DFT results

AgCu$_{2}$PSe$_{4}$ in I-42m, No. 121, Co$_\text{Cu}$ center, 1 of 8 replaced by r²SCAN -> net spin moment of the cell 2.073 μB, largest spin moment on one atom 2.035 μB
chalcopyrite magnesium silicon phosphide in I-42d, No. 122, Ir$_\text{Si}$ center, 1 of 10 replaced by PBEsol (remark: doubtful) -> net spin moment of the cell 0.435 μB, largest spin moment on one atom 0.116 μB